With transition-state theory on HSE06-D3(BJ)//r2SCAN+rVV10, we obtain for H2 adsorbed on amorphous Al2O3 (7.2 OH/nm²) after the reaction Mo(C6H6)2 → Mo(C6H6)* + C6H6 (10 Pa gas pressure, 1.11 nm² cell) (remark: not checked against measurements; one patch of a glass that a learned potential made; the precursor's own reaction is doubtful; the slab has a lower form) a log10 of the equilibrium fractional coverage by the intact molecule at 250 °C, ignoring reactions of -7.4.